DFT results

amorphous InGaZnO4, Ga atom (bonded to 5 O; 3.49 Å from the defect) at interstitial H (charge -1; as H on metal; nearest metals Zn at 1.7 Å, Zn at 1.8 Å, Ga at 3.0 Å, Ga at 3.0 Å and Zn at 3.2 Å) by LAK on r2SCAN geometries (remark: such values missed their lab check; a learned potential made the glass; usually not the lowest form at this charge) => quadrupole coupling C_Q of ⁷¹Ga 12.8 MHz
(101)-oriented alpha-cristobalite SiO2 with 4.9 Q3 Si-OH surface sites per nm², band of the O-H stretch of weakly hydrogen-bonded OH bonded to Si (2 modes per cell) at the reacting site after the step O-H* + Si(nPr)Cl3 → O-SiCl3* + C3H8, computational cell 1.6 nm² in area by r2SCAN+rVV10 (remark: not checked against measurements; the product may have lower forms) => infrared intensity (per cell, field normal to the surface) 85 km/mol